First-principles data

At the rev-vdW-DF2 level, the band of the rock of CH3 bonded to Si (mixed with the rock of CH3 bonded to Si and W; the lower in wavenumber of 2 such; one mode per cell) at the reacting site after the step SiMe3(NMe2) → SiMe3* + NMe2* on bare W(110) surface (1.1 nm² cell) (remark: not checked against measurements; the product may have lower forms) shows an absolute IR intensity A per cell (E-field perpendicular to the surface) of 0.3 km/mol.
According to B3LYP-D4/C-PCM with no outer waters, [Au(CH2N5)(OH)]⁻ in aqueous solution (linear, singlet, ligand bound by 1 ring N; ligand, in any protonation state: 5-aminotetrazolate) has a harmonic wavenumber of the highest-frequency mode of 3787 cm-1.
According to r²SCAN-D4/SMD//B3LYP-D4, the acidic hydrolysis of the Si-Si bond of Si(SiH3)2F-SiH3 (Si cluster model) by H3O⁺(aq) (3 further explicit waters, etchant at 1 mol/L, associative path) (remark: this method missed its lab check; the change with temperature is unreliable; probably too high, as the hydronium must stay beside the bond) has a log10 of the Eyring rate constant per bond (s⁻¹) at 80 °C and 1 M etchant of -12.8 and a log10 of the Eyring rate constant per bond (s⁻¹) at 160 °C and 1 M etchant of -10.1.
According to B3LYP-D4/C-PCM, H3PO4 attack on the Hf-O bond of the cluster Hf(OH)3-OZr(OH)3 representing doped or mixed HfO2, aqueous phase (3 further explicit waters, etchant at 1 mol/L, a path on which the metal first binds the new group) (remark: this method missed its lab check; the metal has fewer neighbors than in many solids, so may react far more easily than its film; the metal may hold too few waters; ωB97M-V's barriers on metals are below measured ones; forms with a further bridge, which can be much lower, were left out) has a free energy rise between the two structures that determine the ωB97M-V barrier (25 °C) of 53.2 kJ/mol.